AgBiS2 [R-3m]
functional: r2SCAN shifted to the HSE06 gap
zero-frequency electronic refractive index: 3.75
ion-clamped dielectric constant: 14.1
refractive index at a wavelength of 589 nm: 5.03
birefringence Δn at long wavelengths: 0.192
refractive-index anisotropy at 589 nm: 0.785
direct-transition absorption onset at α = 1 × 10⁴ cm⁻¹: 1.85 eV

monoclinic Tl5AcSe4 [C2/m, #12]
functional: HSE06
calculated minimum direct band gap: 1.67 eV
calculated band gap in the presence of spin-orbit coupling: 0.81 eV
calculated lowest direct bandgap including spin-orbit interaction: 1.41 eV

rhombohedral Na2FeReO6 [R-3, #148]
functional: r2SCAN+U
m*_DOS (electrons): 5.0 m₀
300 K effective density of conduction-band states N_C: 2.8e+20 cm^-3
energy of the next same-spin conduction band above the lowest conduction band: 0.01 eV
effective mass of a hole (m*_h): 3.2 m₀
hole density-of-states effective mass: 6.2 m₀
valence band effective density of states N_v at room temperature: 3.8e+20 cm^-3

hexagonal Ti3Ir3Ge2Si [P-62m, #189]
functional: r2SCAN
nearest-neighbour Ir–Ge distance: 2.46 angstrom
nearest-neighbour Ir–Si distance: 2.46 angstrom
nearest-neighbour Ti–Si distance: 2.69 angstrom

orthorhombic Zn(NH3)CO3 [Pna21, #33]
functional: r2SCAN+rVV10
bulk-to-shear modulus ratio: 2.47
longitudinal sound velocity: 3.88 km/s
transverse sound velocity: 1.99 km/s
average sound speed v_avg: 2.23 km/s
Debye temp.: 306 K
κ_ph,min: 0.93 W/mK

tetragonal Ta2NbPt [P42/mmc, #131]
functional: r2SCAN
Fermi-level density of states g(E_F) in the presence of SOC: 1.05 per eV per atom
binding energy per atom relative to free atoms (SOC included): 7.11 eV/atom

orthorhombic SrFe2In3 [Cmcm, #63]
functional: r2SCAN
plasma energy: 1.82 eV
√⟨v_F²⟩: 2.40 ×10⁵ m/s
figure of merit ρ_0λ: 40.4 ×10⁻¹⁶ Ω m²
lowest plasma frequency ω_p: 0.90 eV
largest principal plasma frequency: 2.71 eV
ρλ product along the best axis: 19.1 ×10⁻¹⁶ Ω m²

trigonal AgPbBiF6 [P-31c, #163]
functional: r2SCAN shifted to the HSE06 gap
direct-transition absorption onset at α = 1 × 10⁴ cm⁻¹: 5.18 eV
calculated absorption edge offset above E_g: 0.60 eV
direct-transition absorption onset at α = 10 × 10⁴ cm⁻¹: 5.75 eV
direct absorption coefficient at 589 nm: 0.00 per μm
η_max of an ideal 0.5 μm thick solar cell (direct transitions only): 0.0 %